DFT results

DFT-r2SCAN run on PbSi3Ge4 in R3m, -0.75% biaxial strain in the (0001) plane finished: ε_zz (z normal to the (0001) plane) = 0.428 %
DFT-r2SCAN run on trigonal GeSi6C in P3m1, trigonal, +1% (0001) biaxial strain finished: ε_zz (z normal to the (0001) plane) = -0.314 %
r2SCAN+D3(BJ) run on rhombohedral In3GaSe2S2 in R3m, rhombohedral, +2% (0001) biaxial strain finished: ε_zz (z normal to the (0001) plane) = -1.438 %
DFT-r2SCAN run on BaHfBi2 in R-3m, -1% biaxial strain in the (0001) plane finished: ε_zz (z normal to the (0001) plane) = 0.889 %
DFT-r2SCAN run on SnGeSeTe in R3m, +3% biaxial strain in the (0001) plane finished: ε_zz (z normal to the (0001) plane) = -3.594 %
DFT-r2SCAN run on rhombohedral InAl5N4As2 in R3, rhombohedral, +1.6% (0001) biaxial strain finished: ε_zz (z normal to the (0001) plane) = -0.880 %
DFT-r2SCAN run on rhombohedral MgCN2 in R-3m, rhombohedral, +1% (0001) biaxial strain finished: ε_zz (z normal to the (0001) plane) = -0.291 %
DFT-r2SCAN run on trigonal BaSr2ZrAl2O9 in P-3m1, trigonal, -0.5% (0001) biaxial strain finished: ε_zz (z normal to the (0001) plane) = 0.360 %
DFT-r2SCAN run on PdAu2Zn2 in R-3m, -0.5% biaxial strain in the (0001) plane finished: ε_zz (z normal to the (0001) plane) = 0.641 %
DFT-HSE06 run on trigonal Ba2SrAs2 in P-3m1, trigonal, +0.75% (0001) biaxial strain finished: ε_zz (z normal to the (0001) plane) = -0.804 %
DFT-r2SCAN run on rhombohedral GaAl3BP5 in R3m, rhombohedral, -2% (0001) biaxial strain finished: ε_zz (z normal to the (0001) plane) = 0.931 %
DFT-r2SCAN run on PtPbBiO6 in P312, +2.4% biaxial strain in the (0001) plane finished: ε_zz (z normal to the (0001) plane) = -3.550 %
DFT-HSE06 run on SnB2TiS6 in R-3, -0.5% biaxial strain in the (0001) plane finished: ε_zz (z normal to the (0001) plane) = 0.655 %
r2SCAN+D3(BJ) run on beta-As2Te3 in R-3m, rhombohedral, -0.8% (0001) biaxial strain finished: ε_zz (z normal to the (0001) plane) = 0.940 %
DFT-r2SCAN run on Si4GeSn3 in R3m, -2% biaxial strain in the (0001) plane finished: ε_zz (z normal to the (0001) plane) = 1.019 %
DFT-HSE06 run on rhombohedral Cd2Mg3S2Te3 in R3m, rhombohedral, +1% (0001) biaxial strain finished: ε_zz (z normal to the (0001) plane) = -0.750 %